rhombohedral AlB$_{4}$P$_{3}$As$_{2}$ (space group R3m) by PBEsol → G$_{Hill}$ 91.71 GPa, Hill Young's modulus E$_{H}$ 221.9 GPa, second-order elastic constant C$_{11}$ 255.8 GPa, second-order elastic constant C$_{12}$ 47.91 GPa, second-order elastic constant C$_{13}$ 56.52 GPa, second-order elastic constant C$_{33}$ 322.2 GPa
monoclinic Sr$_{2}$KTl$_{3}$O$_{4}$ (space group Cm) by r2SCAN+D3(BJ) → G$_{Hill}$ 17.85 GPa, Hill Young's modulus E$_{H}$ 46.25 GPa, maximum phonon frequency at Γ (simulation cell) 435.8 cm⁻¹, mixing energy relative to SrTl$_{2}$O$_{2}$ and SrK$_{2}$O$_{2}$ in the R-3m structure -76.00 meV/atom, VRH Poisson's ratio 0.296, longitudinal sound speed in the polycrystalline material 2.927 km/s
NiWF6 (space group R-3) by PET-OMat-S (machine-learned potential) → G$_{Hill}$ 20.30 GPa, Hill Young's modulus E$_{H}$ 47.40 GPa, second-order elastic constant C$_{11}$ 43.96 GPa, second-order elastic constant C$_{12}$ -2.85 GPa, second-order elastic constant C$_{13}$ 23.61 GPa, second-order elastic constant C$_{33}$ 67.95 GPa
monoclinic gallium vanadate (GaVO$_{4}$) (space group P2/c) by SevenNet-l3i5 (machine-learned potential) (remark: doubtful: the cell is unstable against strain in DFT) → G$_{Hill}$ 48.87 GPa, Hill Young's modulus E$_{H}$ 134.7 GPa, VRH Poisson's ratio 0.378, longitudinal sound speed in the polycrystalline material 7.020 km/s, transverse acoustic velocity v$_{T}$ in polycrystalline form 3.105 km/s, Debye characteristic temperature from elastic data 483.0 K
orthorhombic AuSi$_{2}$P$_{3}$ (space group Imm2) by PET-OMat-S+D3(BJ) (machine-learned potential) → G$_{Hill}$ 45.03 GPa, Hill Young's modulus E$_{H}$ 117.7 GPa, VRH Poisson's ratio 0.307, longitudinal sound speed in the polycrystalline material 5.640 km/s, transverse acoustic velocity v$_{T}$ in polycrystalline form 2.975 km/s, Debye characteristic temperature from elastic data 372.2 K
triclinic ZnZrPbO$_{5}$ (space group P-1) by PBEsol → G$_{Hill}$ 50.05 GPa, Hill Young's modulus E$_{H}$ 134.2 GPa, VRH Poisson's ratio 0.340, longitudinal sound speed in the polycrystalline material 5.365 km/s, transverse acoustic velocity v$_{T}$ in polycrystalline form 2.641 km/s
cubic CdRuPdIn (space group F-43m) by PET-OMat-S (machine-learned potential) → G$_{Hill}$ 52.15 GPa, Hill Young's modulus E$_{H}$ 138.7 GPa, second-order elastic constant C$_{11}$ 173.1 GPa, second-order elastic constant C$_{12}$ 116.8 GPa, second-order elastic constant C$_{44}$ 78.79 GPa, VRH Poisson's ratio 0.330
tetragonal TiRh$_{2}$Cu (space group P4/mmm) by PET-OMat-S (machine-learned potential) → G$_{Hill}$ 74.59 GPa, Hill Young's modulus E$_{H}$ 198.0 GPa, second-order elastic constant C$_{11}$ 261.6 GPa, second-order elastic constant C$_{12}$ 132.8 GPa, second-order elastic constant C$_{13}$ 175.2 GPa, second-order elastic constant C$_{33}$ 231.2 GPa
hexagonal Nb$_{4}$C$_{2}$SnS (space group P-6m2) by PET-OMat-S (machine-learned potential) → G$_{Hill}$ 103.2 GPa, Hill Young's modulus E$_{H}$ 256.1 GPa, second-order elastic constant C$_{11}$ 285.3 GPa, second-order elastic constant C$_{12}$ 80.71 GPa, second-order elastic constant C$_{13}$ 112.3 GPa, second-order elastic constant C$_{33}$ 306.5 GPa
Ru2NiGa (space group P4/mmm) by PET-OMat-S (machine-learned potential) → G$_{Hill}$ 94.51 GPa, Hill Young's modulus E$_{H}$ 248.4 GPa, second-order elastic constant C$_{11}$ 397.9 GPa, second-order elastic constant C$_{12}$ 88.29 GPa, second-order elastic constant C$_{13}$ 190.7 GPa, second-order elastic constant C$_{33}$ 272.3 GPa
Co3Pt6Ni2Pd (space group P-1) by MACE-MPA-0 (machine-learned potential) → G$_{Hill}$ 89.77 GPa, Hill Young's modulus E$_{H}$ 237.9 GPa, maximum phonon frequency at Γ (simulation cell) 227.0 cm⁻¹, VRH Poisson's ratio 0.325, longitudinal sound speed in the polycrystalline material 4.725 km/s, transverse acoustic velocity v$_{T}$ in polycrystalline form 2.407 km/s
trigonal SrGaAs (space group P3m1) by BEEF-vdW → G$_{Hill}$ 20.25 GPa, Hill Young's modulus E$_{H}$ 51.04 GPa, second-order elastic constant C$_{11}$ 65.10 GPa, second-order elastic constant C$_{12}$ 21.57 GPa, second-order elastic constant C$_{13}$ 25.10 GPa